At the DFT (r2SCAN) level, Sr₂PdGa₃ (#187) shows a calculated density of 5.38 g cm⁻³, a formation energy ΔE_cp relative to the most competing phases of 27 meV atom⁻¹, an energy of cohesion of 3.34 eV/atom and a total DOS at the Fermi energy of 0.64 per eV per atom. At the DFT (r2SCAN) level, SrAu₃Al₃ (#59) shows a magnetic moment of 0.00 μB/atom. At the rev-vdW-DF2 level, Pt₁₁HfS₂₄ (#148) shows a magnetic moment of 0.00 μB/atom. At the DD-RSH-CAM with spin-orbit coupling level, Mg4ZnO5 (C2/m) shows an offset of the lowest direct gap above the band gap calculated with DD-RSH-CAM of 0.21 eV.